At the r2SCAN ΔSCF level, an O atom (of a hydroxyl; neighbours Ga at 1.86 Å (which has 4 O), In at 2.13 Å (5 O); H at 0.973 Å; 0.97 Å from the defect) at interstitial H (charge +1; as a hydroxyl; nearest metals Ga at 2.3 Å, Zn at 2.7 Å, In at 2.7 Å, Ga at 2.9 Å and In at 2.9 Å) in amorphous In-Ga-Zn oxide (In:Ga:Zn = 1:3:2) (remark: a learned potential made the glass; without the cell's charged background, about 0.2 eV higher per unit of positive charge) shows a core-level O 1s binding-energy shift (relative to its element's mean in the defect-free film) of 1.92 eV. According to r2SCAN ΔSCF on HSE06 geometries, an O atom (bonded to 3 Al at 1.76 to 1.86 Å; 2.5 Å from the defect's centre; 2.9 Å into the amorphous Al2O3 from the interface at the N face (000-1) of Al0.25Ga0.75N) at an O vacancy (charge +2; 1.1 Å into the amorphous Al2O3 from the interface at the N face (000-1) of Al0.25Ga0.75N) in a stack of Al2O3 layer on the (0001) surface of Al0.25Ga0.75N (remark: atoms' shifts narrowly missed their lab check; one small model of the interface; the glass has partly ordered; includes a wider rearrangement of the stack) has a core-level O 1s binding-energy shift (relative to the mean line inside the amorphous Al2O3 without the defect) of 1.14 eV. According to LAK ΔSCF on r2SCAN geometries, an O atom (neighbours Ga at 1.91 Å (which has 4 O), Ga at 1.96 Å (5 O), Zn at 1.96 Å (5 O), Zn at 2.23 Å (3 O); 3.18 Å from the defect) at interstitial H (charge -1; as H on metal; nearest metals Zn at 1.6 Å, In at 2.0 Å, In at 3.3 Å, Ga at 3.4 Å and In at 3.6 Å) in amorphous 2:2:1 indium-gallium-zinc oxide (remark: not checked against measurements; a learned potential made the glass; usually not the lowest form at this charge; includes a lasting rearrangement of the glass; without the cell's charged background, about 0.2 eV higher per unit of positive charge) has a core-level O 1s binding-energy shift (relative to its element's mean in the defect-free film) of 0.51 eV. According to r2SCAN ΔSCF, an O atom (of a hydroxyl; neighbours In at 2.13 Å (which has 5 O), In at 2.19 Å (6 O); H at 0.979 Å; 0.98 Å from the defect) at interstitial H (charge +1; as a hydroxyl; nearest metals Zn at 2.3 Å, In at 2.5 Å, In at 2.6 Å, Ga at 2.8 Å and Zn at 3.0 Å) in amorphous InGaZnO4 (remark: a learned potential made the glass; without the cell's charged background, about 0.2 eV higher per unit of positive charge) has a core-level O 1s binding-energy shift (relative to its element's mean in the defect-free film) of 0.96 eV. At the LAK ΔSCF on r2SCAN geometries level, an O atom (of a hydroxyl; neighbours In at 2.13 Å (which has 6 O), In at 2.22 Å (6 O); H at 0.991 Å; 0.99 Å from the defect) at interstitial H (charge -1; as a hydroxyl; nearest metals In at 2.6 Å, Zn at 2.7 Å, In at 2.7 Å, In at 2.7 Å and Zn at 2.8 Å) in indium zinc oxide (amorphous, 2 In per 1 Zn) (remark: a learned potential made the glass; it may ionize in a larger cell; metals trap two of the electrons, and in HSE06 such forms are almost never as stable as charge +1; without the cell's charged background, about 0.2 eV higher per unit of positive charge) shows a core-level O 1s binding-energy shift (relative to its element's mean in the defect-free film) of 0.71 eV. At the r2SCAN ΔSCF on r2SCAN+rVV10 geometries level, an O atom (bonded to N) of intact adsorbed N2O on Ru(0001) with a quarter monolayer of atomic oxygen adsorbed at hcp hollows in a (2×2) arrangement (coverage = 0.99/nm2) (remark: not checked against measurements; at best metastable, as a reacted form is lower) shows a core-level O 1s binding-energy shift (relative to O bonded to N in gaseous N2O, after adding the adsorbate-free surface's work function) of -3.14 eV, an initial-state part of the O 1s shift (relative to O bonded to N in gaseous N2O, after adding the adsorbate-free surface's work function) of 0.72 eV and a final-state (screening) part of the O 1s shift (relative to O bonded to N in gaseous N2O, after adding the adsorbate-free surface's work function) of -3.86 eV. According to HSE06 ΔSCF on r2SCAN geometries, an O atom (of a hydroxyl; neighbours In at 2.17 Å (which has 6 O), In at 2.19 Å (6 O), In at 2.24 Å (6 O); H at 1.013 Å; 1.01 Å from the defect) at interstitial H (charge +1; as a hydroxyl; nearest metals In at 2.4 Å, In at 2.6 Å, In at 2.7 Å, In at 2.7 Å and Ga at 2.9 Å) in amorphous In-Ga oxide (In:Ga = 2:1) (remark: a learned potential made the glass; without the cell's charged background, about 0.2 eV higher per unit of positive charge) has a core-level O 1s binding-energy shift (relative to its element's mean in the defect-free film) of 1.32 eV. According to r2SCAN ΔSCF, Sn substituting for Y (Sn_Y) in cubic yttrium oxide (charge +1, on the Y site with 6 O at 2.28 Å, atom: O with 1 Sn at 2.12 Å and 3 Y at 2.30 to 2.38 Å, 2.1 Å from the defect) (remark: such values missed their lab check) has a core-level O 1s binding-energy shift (relative to the perfect crystal) of 0.60 eV, an initial-state part of the O 1s shift (relative to the perfect crystal) of 0.67 eV and a final-state (screening) part of the O 1s shift (relative to the perfect crystal) of -0.07 eV. According to r2SCAN ΔSCF, an O atom (of a hydroxyl; neighbours Ga at 2.07 Å (which has 5 O), In at 2.24 Å (6 O), In at 2.26 Å (6 O); H at 0.978 Å; 0.98 Å from the defect) at interstitial H (charge +1; as a hydroxyl; nearest metals In at 2.4 Å, Ga at 2.5 Å, In at 2.6 Å, Ga at 3.0 Å and Ga at 3.4 Å) in indium gallium oxide (amorphous, 1 In per 5 Ga) (remark: a learned potential made the glass; without the cell's charged background, about 0.2 eV higher per unit of positive charge) has a core-level O 1s binding-energy shift (relative to its element's mean in the defect-free film) of 1.14 eV. At the PBEsol ΔSCF on HSE06 geometries level, an O atom (bonded to 2 Si at 1.64 Å with an angle of 133°; 2.3 Å from the defect's centre; 0.4 Å into the amorphous SiO2 from the interface) at a regular Si-Si bond (charge 0; 1.4 Å into the Si0.75Ge0.25 from the interface) in a stack of SiO2/Si0.75Ge0.25(001) system with the in-plane lattice parameter fixed to that of Si (remark: atoms' shifts narrowly missed their lab check; one small model of the interface; the alloy is an ordered stand-in; atoms move off their sites) shows a core-level O 1s binding-energy shift (relative to the mean line inside the amorphous SiO2 without the defect) of -0.95 eV, an initial-state part of the O 1s shift (relative to the mean line inside the amorphous SiO2 without the defect) of 0.12 eV and a final-state (screening) part of the O 1s shift (relative to the mean line inside the amorphous SiO2 without the defect) of -1.07 eV. According to r2SCAN ΔSCF, an O atom (neighbours Ga at 1.82 Å (which has 4 O), Ga at 1.96 Å (6 O), Zn at 1.97 Å (5 O)) in amorphous 1:2:1 indium-gallium-zinc oxide (melt-quench model no. 3, without defects) (remark: not checked against measurements; a learned potential made the glass) has a core-level O 1s binding-energy shift (relative to its element's mean in the defect-free film) of -0.06 eV. According to PBEsol ΔSCF on r2SCAN+rVV10 geometries, an O atom (in OS; bonded to S, and to Si of the surface) of reacted SOCl2 (split into OS (on Ni and Si) and 2 × Cl (on Si)) on pristine NiSi(010) in the Pnma setting with b as the smallest lattice parameter (coverage = 0.89/nm2) (remark: not checked against measurements; the thin slab distorts; the surface is metastable, as it has a lower form; other products may be lower) has a core-level O 1s binding-energy shift (relative to O bonded to S in gaseous SOCl2, after adding the adsorbate-free surface's work function) of -3.41 eV. According to LAK ΔSCF on r2SCAN geometries, an O atom (neighbours Zn at 1.88 Å (which has 4 O), Zn at 1.91 Å (4 O), In at 2.07 Å (5 O); 3.73 Å from the defect) at an O vacancy (charge 0; the missing O was bonded to 3 In; nearest metals In at 2.0 Å, Zn at 2.2 Å, In at 2.4 Å, In at 2.5 Å and In at 2.9 Å) in amorphous 5:1:3 indium-gallium-zinc oxide (remark: not checked against measurements; a learned potential made the glass; the structure isn't a minimum in HSE06; it may ionize in a larger cell) has a core-level O 1s binding-energy shift (relative to its element's mean in the defect-free film) of -1.03 eV. According to r2SCAN ΔSCF, a random atom in amorphous 1:1:4 indium-gallium-zinc oxide (pristine structure) (remark: not checked against measurements; a learned potential made the glass) has a core-level O 1s binding-energy shift (relative to its element's mean in the defect-free film, mean over the 6 sites where it's bonded to 1 Ga and 2 Zn) of -0.09 eV, a core-level O 1s binding-energy shift (relative to its element's mean in the defect-free film, mean over the 4 sites where it's bonded to 1 Ga and 3 Zn) of 0.14 eV, a core-level O 1s binding-energy shift (relative to its element's mean in the defect-free film, mean over the 4 sites where it's bonded to 1 In, 1 Ga and 1 Zn) of -0.12 eV, a core-level O 1s binding-energy shift (relative to its element's mean in the defect-free film, mean over the 4 sites where it's bonded to 1 In and 3 Zn) of -0.02 eV, a core-level O 1s binding-energy shift (relative to its element's mean in the defect-free film, mean over the 4 sites where it's bonded to 4 Zn) of -0.22 eV and a core-level Zn 2p binding-energy shift (relative to its element's mean in the defect-free film, mean over 8 sites) of 0.03 eV. At the PBEsol ΔSCF on r2SCAN geometries level, a vacancy–vacancy defect pair (V_O–V_Ti) in rutile titanium dioxide (P4_2/mnm, no. 136) (charge -2, atom: O with 3 Ti at 1.77 to 2.05 Å, 4.0 Å from the defect) (remark: such values missed their lab check) shows a core-level O 1s binding-energy shift (relative to the perfect crystal) of 0.54 eV. According to HSE06 ΔSCF, an O atom (bonded to 2 Si at 1.64 Å with an angle of 158°; 3.9 Å from the defect's centre; 2.5 Å into the amorphous SiO2 from the interface) at a regular Si-Si bond with added H and OH (charge 0; 0.6 Å into the Si from the interface) in a stack of SiO2 on (001) silicon (model 2) (remark: atoms' shifts narrowly missed their lab check; one small model of the interface) has a core-level O 1s binding-energy shift (relative to the mean line inside the amorphous SiO2 without the defect) of 0.21 eV.